Calculated properties

When a Ga atom (bonded to 4 O; 3.78 Å from the defect) at interstitial H (charge -1; as a hydroxyl; nearest metals Ga at 2.5 Å, Ga at 2.6 Å, In at 2.9 Å, In at 3.1 Å and Ga at 3.3 Å) in amorphous In-Ga oxide (In:Ga = 1:2) is calculated with LAK on r2SCAN geometries (remark: such values missed their lab check; a learned potential made the glass; it may ionize in a larger cell; metals trap two of the electrons, and in HSE06 such forms are almost never as stable as charge +1), the ⁷¹Ga quadrupole coupling C_Q (eQV_zz/h) is -19.8 MHz. We ran DD-RSH-CAM on an Ag<sub>Si</sub> center in zircon (ZrSiO<sub>4</sub>) and found that its d<sub>NN</sub>(Ag–O) at q = +3 is 1.83 angstrom, its off-center displacement of Ag (charge state +3) is 1.20 angstrom, its d<sub>NN</sub>(Ag–O) at q = +2 is 1.83 angstrom, its off-center displacement of Ag (charge state +2) is 1.12 angstrom, its d<sub>NN</sub>(Ag–O) at q = +1 is 1.86 angstrom and its off-center displacement of Ag (charge state +1) is 1.03 angstrom. When the Al<sub>Si</sub>–H<sub>i</sub> center in hafnon (HfSiO<sub>4</sub>) (charge -1, spin 1/2, about C1 symmetry, nucleus: Si with 4 O at 1.63 to 1.64 Å, 1.95 Å from the atom with the most spin) is calculated with HSE06 hybrid DFT (remark: this charge is never the stable one; the isotropic part lacks core polarization), the isotropic ²⁹Si hyperfine parameter A<sub>iso</sub> is 25.1 MHz and the anisotropic ²⁹Si hyperfine constant b (A∥ = a + 2b) is -1.60 MHz. We ran r2SCAN ΔSCF on r2SCAN+rVV10 geometries on a surface Si atom (bonded to 3 Si, and to Cl of the adsorbate; 0.3 Å above the adsorbate-free surface's top heavy atom) beside reacted BCl3 (split into BCl2 (on Si) and Cl (on Si)) on clean silicon (111) surface with its 2×2 adatom–rest-atom reconstruction (θ = 0.65 nm⁻²) (remark: its lab check passed, but had no case like this; the real surface's full reconstruction is left out; other products may be lower) and found that its binding energy E<sub>b</sub> of the silicon 2p3/2 level with respect to the vacuum level of the surface without adsorbates (calibrated to one measured line) is 105.28 eV, its ΔE<sub>B</sub>(Si 2p3/2) relative to the substrate line is 1.20 eV, its initial-state contribution to the Si 2p3/2 core-level shift relative to the substrate peak is 1.26 eV and its Si 2p3/2 final-state shift vs. the substrate line is -0.06 eV. We ran r2SCAN ΔSCF on an O atom (neighbours Ga at 1.84 Å (which has 4 O), Zn at 1.93 Å (4 O), Zn at 2.03 Å (5 O), Zn at 2.04 Å (4 O); 3.05 Å from the defect) at interstitial H (charge -1; as H on metal; nearest metals Zn at 1.7 Å, Zn at 1.8 Å, Zn at 2.9 Å, Zn at 3.0 Å and Ga at 3.1 Å) in amorphous Ga-Zn oxide (Ga:Zn = 1:5) (remark: not checked against measurements; a learned potential made the glass; usually not the lowest form at this charge; without the cell's charged background, about 0.2 eV higher per unit of positive charge) and found that its core-electron binding energy shift ΔCEBE of O 1s from the O mean in the defect-free film is 0.15 eV. We ran HSE06+D3(BJ) on interstitially incorporated H close to where an amorphous HfO<sub>2</sub> film meets a single layer of WSe<sub>2</sub> (0.4 Å into the monolayer WSe2 from interface 2, bonded to 1 O at charge +1, bonded to 2 Hf at charge -1, Fermi level at the VBM of monolayer WSe2, against H2 molecules) (remark: one site in one model; its depth differs with its charge; not checked against measurements) and found that its E<sub>f</sub> (q = -1) is 2.08 eV. When the P<sub>Ge</sub>–V<sub>Ge</sub> center in hexagonal GeO<sub>2</sub> (charge -1, C1 symmetry, local vibrational mode: the highest of 6 found about its light atoms, mainly a stretch of O-P) is calculated with r2SCAN meta-GGA (remark: its lab check passed, but had no case like this; further local modes may be missing), the harmonic wavenumber ν̃ is 1285 cm^-1 and the ¹⁸O-labelled mode wavenumber in the harmonic approximation (label replacing one ¹⁶O at 1.46 Å from the P of the defect) is 1244 cm^-1. We ran DFT-LDA on HfO<sub>2</sub>:Gd (6.25 cat%) in the monoclinic P21/c phase with compensating V_O on 1.56% of sites (lattice-matched to the polar phase's (001) plane under 0% biaxial strain, own minimum-energy orientation, cation disorder from a single Hf<sub>30</sub>Gd<sub>2</sub>O<sub>63</sub> SQS) (remark: not checked against measurements) and found that its relative energy with respect to the ferroelectric Pca2_1 film is -26.2 meV per formula unit. When one Y atom on free-standing monolayer 1H-MoS2 with O in place of both S atoms of one column (at its deepest site) is calculated with r2SCAN+rVV10, the distance of the atom from the monolayer mid-plane is 2.63 angstrom, the electrons lost by Y according to Bader charge analysis is 1.85 e, the μ_Y (Hirshfeld) is 0.13 Bohr magnetons, the total magnetisation is 1 Bohr magnetons, the shortest Y–O interatomic distance is 1.97 angstrom and the shortest Y–S interatomic distance is 2.59 angstrom. When Pt<sub>i</sub> diffusion in Ni<sub>3</sub>Si (space group No. 221) is calculated with RPBE on r2SCAN geometries (remark: not checked against measurements), the migration energy for three-dimensional diffusion is 1.22 eV and the highest saddle-point energy along the Pt diffusion path relative to bulk Pt is 4.33 eV. When CH<sub>3</sub>OH* → CH<sub>2</sub>OH* + H* on Rh(211) precovered with 9.4 CO/nm² (cell cross-section 1.07 nm^2) is calculated with harmonic transition-state theory on RPBE//rev-vdW-DF2 (remark: the barrier may be far too high, as the path may not begin at the reactant's lowest pose; the reactant is unbound in this method, so this means little), the log10(k<sub>f</sub>/s⁻¹) at 200 °C is 2.6, the log10(k<sub>f</sub>/s⁻¹) at 300 °C is 4.3 and the log10(k<sub>f</sub>/s⁻¹) at 400 °C is 5.5. When SiH<sub>2</sub>Cl<sub>2</sub>* → SiHCl<sub>2</sub>* + H* on Si-terminated NiSi<sub>2</sub>(111) with 15.6 Si/nm² preadsorbed (cell cross-section 1.15 nm^2) is calculated with RPBE//rev-vdW-DF2 (remark: the reactant is unbound in this method, so this means little), the activation energy (E<sub>a</sub>) relative to the adsorbed reactant state is 0.96 eV. We ran r2SCAN meta-GGA on a Ca<sub>Hf</sub> center in ordered Hf<sub>0.5</sub>Zr<sub>0.5</sub>O<sub>2</sub> (space group No. 2) (chemically ordered alloy) (remark: this charge state isn't settled) and found that its d<sub>NN</sub>(Ca–O) at q = +1 is 2.22 angstrom and its off-center displacement of Ca (charge state +1) is 0.27 angstrom. We ran PBEsol on HSE06 geometries on an Ag<sub>Si</sub> center in 4H-SiC (space group No. 186) (4H, +1 charge state, spin-1, on the h site of Si, approximate C1 symmetry) and found that its net unpaired spin on all silver atoms combined is 0.30 electrons, its net unpaired spin on all carbon atoms combined is 1.51 electrons and its net unpaired spin on all silicon atoms combined is 0.19 electrons. We ran r2SCAN with a full core hole on an O atom (neighbours Ga at 1.86 Å (which has 4 O), In at 2.03 Å (4 O), Zn at 2.07 Å (4 O); 2.88 Å from the defect) at an O vacancy (charge +2; the missing O was bonded to 4 In; nearest metals In at 2.2 Å, In at 2.5 Å, In at 2.6 Å, In at 2.7 Å and In at 3.1 Å) in amorphous In-Ga-Zn oxide (In:Ga:Zn = 3:1:1) (1 eV broadening, energy scale calibrated to ZnO's measured peak) (remark: not checked against measurements; a learned potential made the glass) and found that its cross section at the 1st of 4 maxima in the O K-edge NEXAFS spectrum is 0.27 Mb, its X-ray absorption cross-section σ at the 2nd of 4 O K-edge peaks is 1.07 Mb, its O K-edge absorption cross section at the 3rd of 4 peaks is 0.58 Mb and its peak absorption cross section σ<sub>peak</sub> at the oxygen K edge (4th peak out of 4) is 0.51 Mb. We ran r2SCAN+rVV10 on the band of the antisymmetric Si-C stretch of CH3 bonded to Si (mixed with the rock of CH3 bonded to Si; 2 modes per cell) at the reacting site after the step O-H* + SiMe3(NMe2) → O-SiMe3* + HNMe2 on (10-10) face of AlN whose topmost Al atoms each carry one OH and whose topmost N atoms each carry one H (supercell cross-section 0.9 nm²) (remark: not checked against measurements; the product may have lower forms) and found that its out-of-plane IR intensity per cell is 0.0 km/mol.